| Compound | Symmetry | System | Functional | Remark | Minimum first-shell distance around Fe [Å] | Distance from Fe to its farthest first-shell neighbor [Å] |
|---|---|---|---|---|---|---|
| FeCo$_{2}$ | C2/m | - | PBEsol | - | 2.429 | 2.549 |
| TiFeTe$_{4}$ | P2/m | - | rVV10 | - | 2.648 | 2.708 |
| FeNi$_{3}$B$_{4}$ | Cm | - | PBEsol | - | 2.048 | 2.146 |
| CoFe | Cm | - | PBEsol | - | 2.405 | 2.431 |
| Fe$_{2}$CoNiB$_{4}$ | Pm | - | PBE | - | 2.110 | 2.153 |
| FeBN$_{2}$ | P-3m1 | under 8 GPa pressure | rev-vdW-DF2 | doubtful | 1.745 | 1.745 |
| Fe$_{9}$CoPt$_{2}$ | P2/m | - | PBEsol | - | 2.423 | 3.176 |
| Zr$_{2}$FeSe$_{2}$S$_{2}$ | Cm | - | PBE | - | 2.224 | 2.468 |